Ti2HfCN2 [No. 164] / r²SCAN / formation energy: -1.6 eV per atom
V4AuC2S [P-6m2], (11-20) surface, 4.5 Å film / r²SCAN / electron work function: 4.4 eV